Relaxed structures from a DFT study of P on N's site in AlN (P63mc)

They can include metastable forms and reference structures, such as a clean host or a free molecule. Learned potentials proposed many of the starting structures, and made any amorphous part.

A periodic cell (Al80N79P, charge +2), relaxed in HSE06:
160
Lattice="-12.4285 0 0 6.2142 -5.3817 9.9579 -1.5536 13.4542 0" pbc="T T T"
Al -12.442 1.77 0.017
Al -6.211 1.784 0.012
Al -3.122 1.796 0.023
Al -7.766 4.472 0.008
Al -4.674 4.483 0.011
Al -6.235 7.178 0.013
Al -10.882 9.873 0.009
Al -7.767 9.862 0.015
Al -4.674 9.868 0.002
Al -1.577 9.885 -0.001
Al -9.307 12.547 0.008
Al -12.418 12.557 0.014
Al -6.21 12.553 0.013
Al -3.116 12.559 0.007
Al -10.999 6.212 1.625
N -0.111 7.213 1.747
N -10.893 4.377 1.751
N -10.871 -0.909 1.905
N -7.765 -0.916 1.907
N -4.669 -0.905 1.915
N -1.57 -0.899 1.911
N -9.312 1.772 1.891
N -6.214 1.788 1.917
N -3.121 1.795 1.926
N -0.013 1.773 1.913
N -7.785 4.495 1.908
N -4.672 4.485 1.917
N -1.564 4.485 1.894
N -6.293 7.163 1.912
N -3.149 7.179 1.883
N -10.876 9.839 1.904
N -7.814 9.814 1.916
N -4.689 9.859 1.901
N -1.575 9.871 1.888
Al -10.873 0.884 2.48
Al -7.764 0.879 2.491
Al -4.664 0.892 2.512
Al -1.571 0.891 2.501
Al -9.326 3.564 2.459
Al -6.222 3.581 2.498
Al -3.116 3.586 2.503
Al -0.012 3.571 2.458
Al -4.69 6.282 2.484
Al -1.588 6.286 2.453
N -9.593 7.019 2.503
Al -6.235 8.958 2.507
Al -3.124 8.972 2.481
Al -0.025 8.976 2.462
Al -7.773 11.643 2.496
Al -10.878 11.652 2.494
Al -4.669 11.652 2.496
Al -1.561 11.664 2.48
Al -7.788 6.236 2.609
Al -9.369 8.977 2.61
P -10.609 6.433 4.004
N -9.319 -1.786 4.39
N -6.186 -1.763 4.395
N -3.106 -1.792 4.401
N -0.006 -1.766 4.378
N -7.748 0.877 4.393
N -4.645 0.913 4.443
N -1.572 0.908 4.427
N 1.558 0.893 4.379
N -9.254 3.52 4.358
N -6.202 3.587 4.401
N -3.087 3.591 4.426
N 0.016 3.574 4.358
N -4.619 6.286 4.378
N -1.549 6.304 4.354
N -6.196 8.975 4.406
N -3.099 8.979 4.383
N -0.023 9.066 4.362
N -7.633 6.285 4.478
N -9.254 9.085 4.477
Al -7.763 -0.908 4.97
Al -4.645 -0.889 4.982
Al -1.551 -0.899 4.963
Al 1.554 -0.896 4.973
Al -9.302 1.75 4.962
Al -6.222 1.798 4.976
Al -3.103 1.808 5.01
Al 0.008 1.783 4.955
Al 1.621 4.311 4.951
Al -7.749 4.482 5.003
Al -4.654 4.502 4.961
Al -1.516 4.511 4.951
Al -6.114 7.191 5.02
Al -3.095 7.189 4.973
Al -0.112 7.327 4.955
Al -7.703 9.935 5.012
Al -4.644 9.868 4.979
Al -1.573 9.916 4.974
Al 1.558 9.895 5.013
Al -8.996 7.366 5.175
N -1.524 4.507 6.849
N 1.567 4.502 6.831
N 0.03 7.187 6.834
N -6.193 -3.59 6.9
N -3.091 -3.601 6.875
N 0.01 -3.589 6.876
N 3.11 -3.581 6.904
N -7.778 -0.905 6.866
N -4.661 -0.913 6.908
N -1.538 -0.915 6.859
N 1.549 -0.892 6.878
N -6.237 1.8 6.901
N 0.014 1.81 6.854
N 3.09 1.802 6.86
N -7.773 4.495 6.889
N -4.665 4.513 6.856
N -6.182 7.187 6.912
N -3.08 7.174 6.875
N -9.262 7.211 6.984
N -3.123 1.792 7.072
Al -3.077 -1.82 7.441
Al -1.47 0.848 7.415
Al -7.814 0.883 7.433
Al -4.744 0.854 7.423
Al -6.215 3.621 7.441
Al -3.099 3.697 7.41
Al -6.244 -1.811 7.453
Al 0.013 -1.806 7.477
Al 3.094 -1.789 7.478
Al 1.552 0.897 7.465
Al 0.011 3.6 7.457
Al 3.112 3.591 7.466
Al -7.723 6.277 7.521
Al -4.636 6.298 7.486
Al -1.524 6.292 7.467
Al 1.581 6.294 7.456
Al -6.196 8.976 7.493
Al -3.089 8.965 7.471
Al 0.009 8.98 7.482
Al 3.114 9.01 7.525
N -6.263 -1.826 9.334
N -3.07 -1.83 9.328
N -1.542 0.872 9.335
N 4.594 0.88 9.318
Al -3.094 1.809 9.277
N -6.224 3.636 9.325
N -3.113 3.623 9.332
N -4.659 -4.482 9.386
N -1.538 -4.502 9.369
N 1.552 -4.494 9.377
N 4.645 -4.478 9.405
N -0.006 -1.801 9.379
N 3.085 -1.797 9.377
N 1.518 0.895 9.369
N -0.012 3.582 9.359
N 3.092 3.591 9.359
N -7.762 6.289 9.4
N -4.648 6.276 9.38
N -1.54 6.267 9.369
N 1.549 6.274 9.357
N -4.7 0.879 9.502
Al -4.665 -1.065 9.836
Al -6.37 1.873 9.832
Al 4.632 -0.906 9.947
Al 3.06 1.796 9.947
Al -3.087 -3.62 9.957

A periodic cell (Al80N79P, charge +4), relaxed in HSE06:
160
Lattice="-12.4285 0 0 6.2142 -5.3817 9.9579 -1.5536 13.4542 0" pbc="T T T"
Al -9.307 1.755 0.002
Al -4.658 4.479 0.015
Al -10.869 9.886 0.001
Al -7.75 9.881 0.024
Al -4.661 9.87 0.018
Al -1.561 9.874 0.004
Al -3.117 12.548 0.019
Al -12.428 12.555 0.001
Al -9.321 12.56 0.04
Al -6.212 12.565 0.039
Al -6.225 1.803 0.057
Al -3.1 1.799 0.054
Al -10.817 6.217 1.557
N -10.871 4.396 1.758
N -9.287 7.185 1.813
N -10.874 -0.91 1.894
N -7.766 -0.895 1.932
N -4.659 -0.896 1.936
N -1.562 -0.911 1.906
N -9.314 1.774 1.904
N -3.106 1.791 1.945
N -0.006 1.764 1.887
N -7.767 4.483 1.898
N -4.656 4.483 1.922
N -1.543 4.469 1.884
N -6.206 7.172 1.897
N -3.083 7.182 1.899
N -1.535 9.844 1.899
N -10.88 9.857 1.898
N -7.77 9.858 1.916
N -4.655 9.858 1.912
N -6.218 1.799 1.95
N 0.148 7.07 2.344
Al -9.317 3.571 2.438
Al -1.603 6.229 2.391
Al -7.765 6.275 2.449
Al -10.875 0.881 2.478
Al -7.763 0.897 2.519
Al -4.666 0.897 2.522
Al -1.557 0.879 2.498
Al 0.004 3.543 2.451
Al -6.215 3.587 2.51
Al -3.11 3.576 2.498
Al -4.66 6.276 2.466
Al -9.329 8.967 2.463
Al -6.212 8.966 2.486
Al -3.098 8.984 2.487
Al -10.875 11.669 2.494
Al -7.766 11.66 2.5
Al -4.664 11.656 2.503
Al -1.556 11.671 2.482
Al 0.015 9.038 2.562
P 0.48 6.292 3.876
N -9.345 3.601 4.347
N -9.318 -1.762 4.39
N -6.216 -1.785 4.404
N -3.119 -1.806 4.406
N -0.028 -1.714 4.377
N -7.755 0.92 4.441
N -1.588 0.888 4.398
N 1.556 0.895 4.38
N -0.053 3.471 4.365
N -6.226 3.6 4.438
N -3.103 3.605 4.403
N -1.307 6.237 4.377
N -7.792 6.292 4.362
N -4.624 6.286 4.371
N -9.356 8.994 4.371
N -6.224 8.957 4.386
N -3.087 8.978 4.393
N -0.067 9.199 4.433
N -4.674 0.909 4.457
Al -7.769 -0.89 4.97
Al -4.662 -0.905 4.984
Al -1.585 -0.882 4.979
Al 1.553 -0.883 4.981
Al -0.02 1.709 4.979
Al -9.333 1.785 4.96
Al -6.215 1.807 5.018
Al -3.106 1.801 4.983
Al 1.489 4.247 4.971
Al -1.538 4.397 5.019
Al -7.799 4.496 4.964
Al -4.653 4.495 4.972
Al -6.19 7.176 4.97
Al -3.163 7.23 5.002
Al -7.756 9.891 4.965
Al -4.677 9.862 4.977
Al 1.553 9.944 5.02
Al -1.629 10.021 5.009
Al -9.109 7.342 5.071
Al -0.297 7.672 5.35
N 1.527 4.521 6.818
N -6.229 -3.617 6.858
N -3.101 -3.621 6.867
N 0.001 -3.58 6.899
N 3.096 -3.581 6.909
N -7.782 -0.913 6.867
N -4.654 -0.925 6.908
N -1.549 -0.902 6.874
N 1.552 -0.892 6.884
N -3.088 1.805 6.908
N 0.008 1.8 6.873
N 3.083 1.82 6.86
N -7.797 4.508 6.854
N -4.644 4.514 6.861
N -1.542 4.502 6.888
N -9.349 7.179 6.872
N -6.219 7.162 6.863
N -3.074 7.172 6.862
N -6.201 1.793 7.088
N -0.033 7.249 7.059
Al -6.239 -1.826 7.432
Al -3.073 -1.836 7.441
Al -4.579 0.845 7.417
Al -7.859 0.852 7.415
Al -6.216 3.701 7.413
Al 0.002 -1.777 7.492
Al 3.093 -1.788 7.487
Al -1.521 0.883 7.452
Al 1.545 0.897 7.472
Al -3.104 3.616 7.459
Al -0.008 3.583 7.484
Al 3.094 3.607 7.462
Al -7.77 6.283 7.488
Al -4.654 6.296 7.477
Al 1.534 6.291 7.498
Al -6.217 8.96 7.463
Al -3.099 8.973 7.496
Al 3.089 8.991 7.505
Al -1.572 6.267 7.555
Al -0.001 9.066 7.624
N -6.25 -1.843 9.319
N -3.061 -1.841 9.329
N -1.509 0.882 9.342
Al -6.24 1.818 9.257
N -6.211 3.633 9.333
N -3.097 3.63 9.346
N -4.659 -4.493 9.359
N -1.536 -4.5 9.383
N 4.642 -4.501 9.382
N 0.011 -1.799 9.385
N 3.103 -1.8 9.384
N 1.57 0.893 9.374
N 4.635 0.876 9.35
N 0.007 3.589 9.372
N 3.105 3.595 9.356
N -7.775 6.28 9.369
N -4.652 6.288 9.367
N -1.556 6.282 9.421
N 1.548 6.272 9.378
N 1.552 -4.46 9.467
N -4.636 0.878 9.508
Al -4.657 -1.081 9.825
Al -1.537 -0.911 9.95
Al 4.658 -0.928 9.934
Al 3.099 1.808 9.94
Al -2.969 1.869 9.856
Al -6.224 -3.632 9.953
Al 0.03 1.792 9.954

A periodic cell (Al80N79P, charge +3, net moment 1 μB), relaxed in HSE06:
160
Lattice="-12.4285 0 0 6.2142 -5.3817 9.9579 -1.5536 13.4542 0" pbc="T T T"
Al -9.312 1.761 0.004
Al -6.22 1.8 0.035
Al -3.11 1.797 0.029
Al -4.654 4.485 0.015
Al -1.558 4.477 0.002
Al -3.093 7.181 0.01
Al -10.876 9.877 0.005
Al -7.749 9.887 0.01
Al -4.656 9.87 0.012
Al -1.558 9.864 0.014
Al -3.123 12.546 0.015
Al -12.442 12.554 0.006
Al -9.333 12.56 0.032
Al -6.218 12.569 0.022
Al -10.758 6.207 1.56
N -10.856 4.385 1.747
N -9.229 7.204 1.753
N -10.882 -0.911 1.9
N -7.774 -0.904 1.93
N -4.657 -0.892 1.925
N -1.557 -0.912 1.907
N -9.314 1.772 1.904
N -6.214 1.795 1.937
N -3.105 1.796 1.928
N -0.007 1.779 1.892
N -7.761 4.484 1.891
N -4.652 4.486 1.92
N -1.534 4.505 1.906
N -6.184 7.178 1.884
N -3.043 7.172 1.91
N -10.886 9.839 1.904
N -1.521 9.822 1.912
N -7.76 9.867 1.902
N -4.646 9.86 1.907
Al -9.309 3.568 2.443
Al 0.007 3.572 2.442
Al -7.74 6.279 2.443
Al -9.312 8.968 2.448
Al -10.878 0.884 2.476
Al -7.761 0.891 2.508
Al -4.661 0.9 2.514
Al -1.557 0.885 2.49
Al -6.208 3.586 2.503
Al -3.1 3.587 2.499
Al -4.642 6.283 2.481
N 0.277 7.017 2.487
Al -6.206 8.968 2.482
Al -3.098 8.967 2.509
Al -10.883 11.657 2.494
Al -7.765 11.662 2.491
Al -4.664 11.655 2.5
Al -1.555 11.654 2.491
Al -1.569 6.241 2.598
Al 0.022 9.009 2.603
P 1.181 6.486 3.925
N -9.338 -1.79 4.39
N -6.218 -1.786 4.397
N -3.121 -1.792 4.402
N -0.025 -1.75 4.384
N -7.754 0.9 4.432
N -4.67 0.907 4.45
N -1.571 0.905 4.392
N 1.548 0.903 4.377
N -9.322 3.575 4.351
N -6.227 3.583 4.43
N -3.11 3.597 4.403
N -0.035 3.584 4.352
N -7.774 6.287 4.351
N -4.702 6.284 4.376
N -9.348 9.004 4.358
N -6.234 8.967 4.383
N -3.128 8.981 4.408
N -1.685 6.295 4.469
N -0.084 9.089 4.472
Al -7.782 -0.911 4.962
Al -4.666 -0.904 4.98
Al -1.573 -0.882 4.97
Al 1.541 -0.889 4.98
Al -9.325 1.773 4.957
Al -6.215 1.797 5.01
Al -3.103 1.809 4.978
Al -0.014 1.768 4.96
Al 1.539 4.262 5
Al -7.787 4.495 4.956
Al -4.664 4.501 4.963
Al -1.577 4.497 5.011
Al -6.218 7.182 4.975
Al -3.217 7.199 5.021
Al -9.147 7.305 5.009
Al -7.763 9.89 4.966
Al -4.686 9.869 4.979
Al 1.523 9.898 5.022
Al -1.633 9.962 5.024
Al -0.379 7.406 5.21
N 1.542 4.513 6.838
N -9.362 7.175 6.844
N -6.239 -3.611 6.86
N -3.123 -3.608 6.872
N -0.027 -3.569 6.913
N 3.088 -3.585 6.907
N -7.789 -0.919 6.858
N -4.662 -0.923 6.906
N -1.551 -0.894 6.865
N 1.548 -0.888 6.883
N -3.087 1.806 6.904
N 0.015 1.817 6.854
N 3.089 1.816 6.854
N -7.797 4.505 6.85
N -4.655 4.517 6.858
N -1.549 4.503 6.893
N -6.245 7.17 6.875
N -3.135 7.189 6.91
N -0.066 7.218 6.996
N -6.199 1.79 7.079
Al -6.249 -1.824 7.435
Al -3.076 -1.827 7.436
Al -7.858 0.844 7.411
Al -4.576 0.847 7.41
Al -1.511 0.89 7.432
Al -3.109 3.625 7.444
Al -6.219 3.699 7.408
Al -0.002 -1.778 7.489
Al 3.087 -1.795 7.487
Al 1.548 0.903 7.468
Al -0.013 3.596 7.478
Al 3.103 3.599 7.472
Al -7.792 6.284 7.481
Al -4.683 6.301 7.491
Al -1.606 6.279 7.541
Al 1.512 6.299 7.478
Al -6.23 8.965 7.467
Al -3.124 8.977 7.501
Al -0.026 9.023 7.549
Al 3.08 8.979 7.488
Al -6.233 1.811 9.245
N -6.257 -1.834 9.323
N -3.06 -1.835 9.323
N -1.49 0.883 9.318
N 4.643 0.876 9.332
N -6.213 3.624 9.33
N -3.1 3.64 9.331
N -4.668 -4.489 9.367
N -1.546 -4.494 9.393
N 1.549 -4.467 9.421
N 4.641 -4.505 9.374
N 0.014 -1.794 9.383
N 3.109 -1.793 9.386
N 1.583 0.899 9.369
N 0.008 3.593 9.366
N 3.112 3.588 9.364
N -7.785 6.271 9.371
N -4.673 6.281 9.385
N -1.565 6.288 9.415
N 1.542 6.275 9.366
N -4.627 0.878 9.5
Al -4.658 -1.078 9.818
Al -2.95 1.877 9.823
Al -1.532 -0.906 9.942
Al 0.043 1.797 9.949
Al -6.234 -3.624 9.953

A periodic cell (Al80N79P, charge +2), relaxed in HSE06:
160
Lattice="-12.4285 0 0 6.2142 -5.3817 9.9579 -1.5536 13.4542 0" pbc="T T T"
Al -9.309 1.762 0.003
Al -6.215 1.797 0.028
Al -3.104 1.794 0.02
Al -4.65 4.484 0.013
Al -1.551 4.475 0.006
Al -3.086 7.179 0.01
Al -10.87 9.873 0.006
Al -7.745 9.884 0
Al -1.553 9.862 0.009
Al -3.118 12.542 0.002
Al -9.327 12.556 0.025
Al -6.211 12.565 0.007
Al -10.753 6.21 1.622
N -10.856 4.376 1.744
N -9.213 7.213 1.745
N -10.876 -0.916 1.894
N -7.767 -0.904 1.924
N -4.649 -0.892 1.913
N -1.549 -0.92 1.897
N -9.311 1.769 1.902
N -6.211 1.795 1.931
N -3.1 1.793 1.92
N -0.004 1.77 1.882
N -7.762 4.484 1.891
N -4.65 4.484 1.918
N -1.533 4.497 1.905
N -6.174 7.176 1.88
N -3.028 7.164 1.909
N -10.875 9.84 1.902
N -1.505 9.812 1.908
N -7.746 9.871 1.891
N -4.635 9.856 1.897
Al -7.736 6.284 2.45
Al -10.876 0.879 2.474
Al -7.759 0.89 2.506
Al -4.657 0.899 2.507
Al -1.553 0.877 2.485
Al -9.312 3.567 2.452
Al -6.21 3.587 2.502
Al -3.097 3.585 2.498
Al 0.006 3.562 2.454
Al -4.631 6.282 2.482
N 0.271 7.02 2.501
Al -9.3 8.975 2.458
Al -6.197 8.968 2.477
Al -3.085 8.96 2.505
Al -1.546 11.642 2.486
Al -10.877 11.652 2.491
Al -7.756 11.662 2.487
Al -4.656 11.651 2.491
Al -1.533 6.238 2.607
Al 0.045 8.978 2.609
P 1.284 6.432 4.002
N -9.332 -1.785 4.386
N -6.202 -1.768 4.391
N -3.117 -1.796 4.394
N -0.02 -1.76 4.381
N -7.756 0.903 4.428
N -4.669 0.911 4.44
N -1.578 0.884 4.387
N 1.548 0.89 4.374
N -0.068 3.519 4.354
N -9.339 3.571 4.353
N -6.235 3.588 4.426
N -3.119 3.593 4.4
N -7.773 6.302 4.351
N -4.701 6.287 4.376
N -6.221 8.973 4.378
N -3.12 8.979 4.404
N -9.303 9.065 4.358
N -1.688 6.287 4.475
N -0.072 9.086 4.477
Al 1.484 4.31 4.947
Al -7.808 4.507 4.947
Al -9.213 7.324 4.948
Al -7.775 -0.908 4.957
Al -4.656 -0.896 4.975
Al -1.569 -0.894 4.966
Al 1.546 -0.896 4.977
Al -0.02 1.75 4.959
Al -9.333 1.781 4.954
Al -6.217 1.801 5.006
Al -3.101 1.806 4.972
Al -4.669 4.503 4.959
Al -1.572 4.485 5.001
Al -6.226 7.185 4.97
Al -3.207 7.194 5.017
Al -7.747 9.904 4.964
Al -4.676 9.866 4.974
Al -1.618 9.948 5.02
Al 1.542 9.895 5.011
Al -0.328 7.369 5.175
N -7.798 4.504 6.845
N 1.538 4.501 6.827
N -9.355 7.183 6.827
N -6.224 -3.602 6.862
N -3.116 -3.607 6.869
N -0.025 -3.569 6.913
N 3.097 -3.584 6.902
N -7.782 -0.917 6.854
N -4.654 -0.918 6.901
N -1.548 -0.899 6.862
N 1.553 -0.893 6.882
N -3.085 1.803 6.898
N 0.015 1.802 6.857
N 3.091 1.809 6.853
N -4.656 4.514 6.855
N -1.548 4.496 6.888
N -6.239 7.172 6.872
N -3.136 7.187 6.909
N -0.064 7.216 6.985
N -6.197 1.789 7.068
Al -6.241 -1.82 7.434
Al -3.074 -1.828 7.435
Al -7.851 0.847 7.409
Al -4.575 0.85 7.416
Al -1.511 0.885 7.432
Al -3.107 3.622 7.439
Al -6.222 3.696 7.404
Al 0.001 -1.782 7.487
Al 3.095 -1.798 7.482
Al 1.552 0.898 7.466
Al -0.006 3.59 7.464
Al 3.094 3.6 7.454
Al -7.798 6.291 7.459
Al -4.682 6.298 7.486
Al -1.6 6.277 7.524
Al 1.52 6.294 7.451
Al -6.224 8.965 7.463
Al -3.118 8.974 7.496
Al -0.019 9.016 7.53
Al 3.091 8.974 7.471
N -6.25 -1.832 9.321
N -3.059 -1.835 9.321
N -1.49 0.879 9.316
N 4.649 0.873 9.33
Al -6.226 1.808 9.27
N -6.207 3.623 9.326
N -3.098 3.636 9.324
N -4.661 -4.491 9.363
N -1.543 -4.494 9.39
N 1.554 -4.468 9.41
N 4.648 -4.505 9.365
N 0.017 -1.794 9.382
N 3.115 -1.794 9.382
N 1.588 0.895 9.368
N 0.012 3.588 9.358
N 3.117 3.583 9.355
N -7.779 6.268 9.36
N -4.668 6.278 9.381
N -1.561 6.286 9.403
N 1.548 6.272 9.352
N -4.621 0.877 9.498
Al -4.654 -1.068 9.828
Al -2.953 1.873 9.829
Al -6.228 -3.624 9.946
Al -1.532 -0.906 9.944
Al 0.044 1.794 9.945
Al 1.564 4.485 9.957
Al -6.225 7.169 9.957

A periodic cell (Al80N79P, charge +1, net moment 1 μB), relaxed in HSE06:
160
Lattice="-12.4285 0 0 6.2142 -5.3817 9.9579 -1.5536 13.4542 0" pbc="T T T"
Al -12.431 1.781 0
Al -6.215 1.796 0.006
Al -3.109 1.8 0.009
Al -4.66 4.483 -0.001
Al -7.761 9.878 0.002
Al -1.558 9.877 0
Al -12.426 12.559 0.002
Al -9.32 12.558 0.005
N -10.873 4.43 1.831
N -9.275 7.204 1.83
N -0.041 7.203 1.832
N -10.873 -0.903 1.898
N -7.765 -0.903 1.902
N -4.655 -0.889 1.893
N -1.561 -0.898 1.89
N -9.316 1.78 1.893
N -6.214 1.795 1.904
N -3.107 1.8 1.904
N -0.001 1.781 1.895
N -7.771 4.487 1.9
N -4.66 4.484 1.9
N -1.548 4.488 1.899
Al -10.871 6.277 1.921
N -6.207 7.179 1.888
N -3.111 7.18 1.888
N -10.874 9.859 1.896
N -7.759 9.874 1.895
N -4.66 9.873 1.89
N -1.559 9.873 1.893
Al -10.873 0.888 2.483
Al -7.761 0.889 2.488
Al -4.658 0.901 2.491
Al -1.561 0.892 2.483
Al -9.312 3.568 2.479
Al -6.212 3.586 2.492
Al -3.107 3.589 2.493
Al -0.008 3.569 2.48
Al -7.75 6.28 2.48
Al -4.66 6.279 2.478
Al -1.568 6.281 2.481
Al -9.31 8.987 2.481
Al -6.208 8.972 2.479
Al -3.111 8.974 2.479
Al -0.009 8.987 2.483
Al -10.873 11.659 2.487
Al -7.757 11.669 2.484
Al -4.664 11.663 2.486
Al -1.56 11.668 2.479
P 1.552 6.278 4.341
N -9.319 -1.796 4.386
N -6.19 -1.766 4.386
N -3.116 -1.792 4.391
N -0.016 -1.764 4.378
N -7.744 0.872 4.389
N -4.657 0.907 4.395
N -1.581 0.88 4.386
N 1.555 0.883 4.386
N -9.281 3.504 4.377
N -0.039 3.505 4.378
N -6.214 3.584 4.394
N -3.106 3.589 4.394
N -7.687 6.285 4.378
N -4.66 6.273 4.374
N -1.633 6.288 4.379
N -9.271 9.048 4.38
N -6.205 8.973 4.384
N -3.115 8.978 4.385
N -0.049 9.048 4.381
Al -7.76 -0.912 4.97
Al -4.651 -0.876 4.986
Al -1.569 -0.898 4.973
Al 1.553 -0.907 4.973
Al -9.293 1.73 4.973
Al -0.027 1.731 4.971
Al -6.209 1.791 4.982
Al -3.111 1.799 4.982
Al 1.554 4.173 5.045
Al -7.768 4.484 4.972
Al -4.661 4.486 4.968
Al -1.551 4.487 4.973
Al -6.163 7.182 4.977
Al -3.157 7.185 4.977
Al -9.059 7.333 5.048
Al -7.726 9.919 4.973
Al -4.662 9.874 4.974
Al -1.592 9.924 4.977
Al 1.554 9.87 4.978
Al -0.261 7.334 5.053
N -6.206 -3.586 6.872
N -3.106 -3.591 6.872
N -0.006 -3.58 6.877
N 3.107 -3.59 6.878
N -7.769 -0.906 6.869
N -4.657 -0.888 6.902
N -1.552 -0.901 6.87
N 1.553 -0.902 6.874
N -6.209 1.791 6.899
N -3.109 1.795 6.899
N 0.001 1.785 6.87
N 3.108 1.784 6.871
N 1.554 4.449 6.902
N -7.774 4.489 6.871
N -4.66 4.494 6.867
N -1.545 4.491 6.871
N -9.292 7.195 6.905
N -6.208 7.178 6.877
N -3.112 7.179 6.877
N -0.03 7.198 6.909
Al -6.213 3.602 7.446
Al -3.106 3.605 7.447
Al 1.553 6.28 7.439
Al -6.221 -1.797 7.455
Al -3.095 -1.803 7.453
Al -0.001 -1.79 7.471
Al 3.105 -1.794 7.465
Al -7.774 0.883 7.452
Al -4.658 0.9 7.486
Al -1.546 0.886 7.453
Al 1.554 0.889 7.463
Al -0.018 3.572 7.483
Al 3.126 3.572 7.483
Al -7.748 6.273 7.487
Al -4.659 6.282 7.473
Al -1.573 6.274 7.489
Al -6.21 8.971 7.468
Al -3.107 8.972 7.47
Al -0.004 8.998 7.492
Al 3.109 8.994 7.488
N -6.231 -1.81 9.349
N -3.088 -1.811 9.348
N -1.533 0.888 9.347
N 4.642 0.888 9.346
N -6.218 3.613 9.343
N -3.101 3.614 9.343
N 1.552 6.279 9.342
N -4.66 -4.485 9.366
N -1.547 -4.489 9.367
N 1.554 -4.475 9.378
N 4.655 -4.481 9.375
N 0.002 -1.794 9.37
N 3.106 -1.793 9.366
N 1.554 0.893 9.361
N -0.004 3.585 9.371
N 3.111 3.586 9.37
N -7.766 6.283 9.373
N -4.659 6.283 9.369
N -1.553 6.283 9.376
N -4.659 0.898 9.458
Al -4.659 -0.972 9.883
Al -6.276 1.832 9.883
Al -3.042 1.834 9.882
Al 1.554 4.489 9.948
Al 3.101 7.176 9.95
Al -3.099 -3.603 9.954
Al -1.547 -0.902 9.954
Al 4.655 -0.901 9.953
Al 0.012 1.792 9.953
Al 3.097 1.792 9.952
Al -4.66 4.492 9.951
Al 0.005 7.181 9.952

A periodic cell (Al80N79P), relaxed in HSE06:
160
Lattice="-12.4285 0 0 6.2142 -5.3817 9.9579 -1.5536 13.4542 0" pbc="T T T"
Al -12.426 1.792 0.007
Al -9.318 1.788 0
Al -6.219 1.799 0.013
Al -3.107 1.804 0.017
Al -4.661 4.484 0.004
Al -6.213 7.168 0.003
Al -3.108 7.168 0.003
Al -7.771 9.866 0.011
Al -1.549 9.866 0.01
Al -12.424 12.557 0.011
Al -9.324 12.556 0.012
N -10.873 4.43 1.804
N -9.275 7.203 1.803
N -0.044 7.202 1.803
N -10.871 -0.903 1.906
N -7.769 -0.903 1.908
N -4.656 -0.891 1.893
N -1.558 -0.899 1.891
N -9.318 1.783 1.897
N -6.218 1.797 1.909
N -3.106 1.802 1.91
N 0.002 1.784 1.901
N -7.776 4.488 1.904
N -4.661 4.483 1.904
N -1.544 4.489 1.903
N -6.21 7.173 1.896
N -3.111 7.174 1.897
N -10.874 9.854 1.902
N -7.764 9.87 1.904
N -4.661 9.869 1.892
N -1.555 9.869 1.903
Al -10.874 6.278 2.139
Al -10.872 0.89 2.489
Al -7.767 0.891 2.49
Al -4.66 0.901 2.487
Al -1.556 0.893 2.482
Al -9.33 3.58 2.483
Al -6.219 3.591 2.494
Al -3.102 3.595 2.496
Al 0.01 3.582 2.484
Al -7.77 6.288 2.484
Al -4.66 6.278 2.485
Al -1.55 6.289 2.484
Al -9.314 8.963 2.487
Al -6.21 8.969 2.481
Al -3.11 8.97 2.482
Al -0.007 8.963 2.488
Al -10.875 11.649 2.494
Al -7.76 11.664 2.483
Al -4.662 11.66 2.481
Al -1.558 11.663 2.481
N -9.321 -1.803 4.393
N -6.193 -1.771 4.384
N -3.113 -1.794 4.385
N -0.015 -1.769 4.382
N -7.75 0.871 4.388
N -4.657 0.907 4.389
N -1.576 0.879 4.383
N 1.555 0.878 4.392
N -9.29 3.506 4.387
N -0.031 3.508 4.388
N -6.217 3.588 4.394
N -3.103 3.594 4.394
N -7.694 6.289 4.389
N -4.66 6.275 4.381
N -1.627 6.292 4.388
P 1.553 6.275 4.358
N -9.272 9.036 4.391
N -6.204 8.973 4.387
N -3.116 8.977 4.39
N -0.05 9.037 4.393
Al -7.761 -0.915 4.97
Al -4.652 -0.88 4.975
Al -1.567 -0.898 4.971
Al 1.554 -0.911 4.978
Al -9.298 1.737 4.978
Al -0.023 1.737 4.975
Al -6.213 1.794 4.974
Al -3.107 1.801 4.973
Al -7.779 4.489 4.976
Al -4.661 4.487 4.97
Al -1.541 4.492 4.977
Al -6.171 7.18 4.982
Al -3.15 7.183 4.982
Al -7.731 9.91 4.976
Al -4.662 9.873 4.975
Al -1.587 9.914 4.981
Al 1.554 9.855 4.985
Al 1.554 4.214 5.082
Al -9.095 7.309 5.084
Al -0.226 7.31 5.086
N -6.204 -3.584 6.877
N -3.107 -3.592 6.874
N -0.009 -3.577 6.885
N 3.108 -3.593 6.889
N -7.768 -0.908 6.867
N -4.656 -0.893 6.881
N -1.554 -0.902 6.867
N 1.553 -0.904 6.88
N -6.215 1.793 6.88
N -3.105 1.797 6.879
N -0.001 1.779 6.875
N 3.109 1.779 6.877
N 1.554 4.423 6.95
N -7.776 4.488 6.878
N -4.66 4.492 6.867
N -1.544 4.491 6.879
N -6.205 7.177 6.885
N -3.115 7.178 6.885
N -9.271 7.205 6.952
N -0.049 7.208 6.953
Al -6.214 3.598 7.446
Al -3.106 3.6 7.447
Al 1.553 6.277 7.417
Al -6.216 -1.795 7.455
Al -3.099 -1.801 7.452
Al -0.004 -1.788 7.475
Al 3.107 -1.795 7.469
Al -7.77 0.882 7.452
Al -4.659 0.901 7.461
Al -1.551 0.886 7.453
Al 1.554 0.889 7.469
Al -0.018 3.565 7.499
Al 3.126 3.565 7.5
Al -7.744 6.272 7.503
Al -4.66 6.279 7.478
Al -1.576 6.274 7.505
Al -6.211 8.97 7.472
Al -3.109 8.971 7.475
Al -0.008 8.997 7.507
Al 3.116 8.995 7.504
N -6.228 -1.805 9.344
N -3.091 -1.808 9.342
N -1.539 0.886 9.342
N 4.646 0.885 9.342
N -6.214 3.607 9.338
N -3.106 3.608 9.339
N 1.552 6.277 9.343
N -4.66 -4.486 9.371
N -1.55 -4.488 9.374
N 1.553 -4.469 9.394
N 4.658 -4.474 9.391
N -0.001 -1.792 9.375
N 3.107 -1.79 9.371
N -4.659 0.897 9.376
N 1.553 0.894 9.368
N -0.011 3.579 9.386
N 3.118 3.58 9.387
N -7.759 6.276 9.391
N -4.66 6.279 9.376
N -1.561 6.276 9.392
Al -4.659 -0.938 9.89
Al -6.248 1.814 9.888
Al -3.072 1.815 9.889
Al 1.553 4.486 9.944
Al 0.005 7.177 9.947
Al 3.102 7.173 9.945
Al -1.556 -0.898 9.957
Al 4.663 -0.898 9.956
Al -4.661 4.482 9.954
